Calculated properties

When the cell's unreacted Ge-H bonds (9, held in place) around the step SiH2Cl2(g) → SiHCl2* + H* (at two bonded surface atoms (bare Ge and bare Ge)) on otherwise hydrogen-covered germanium (110) face (in-plane cell area of 1.4 nm²) is calculated with PBEsol Born charges (remark: not checked against measurements; the product may have lower forms; rough, from few k-points), the total IR int. of their str. modes (after step, out-of-plane E-field) is 101 km/mol.

We ran PBEsol Born charges on the cell's unreacted Si-H bonds (8, held in place) around the step SiH3Cl(g) → SiH3* + Cl* (at two bonded surface atoms (bare Si and bare Si)) on otherwise hydrogen-covered silicon (110) face (in-plane cell area of 1.3 nm²) (remark: not checked against measurements; the product may have lower forms; rough, from few k-points) and found that its total IR int. of their str. modes (after step, out-of-plane E-field) is 43 km/mol.